Computed values

* AlB2-type MgB2 (P6/mmm): DFT (PBEsol) lattice constant a 3.062 Å, lattice constant c 3.504 Å, density 2.681 g/cm³, mean distance to the nearest neighbour 2.008 Å, mean distance from Mg to its 12 nearest neighbours 2.489 Å; vs measured: a = 3.086, c = 3.524 Å (hexagonal), density 2.62 g/cm³ (theoretical (X-ray) density)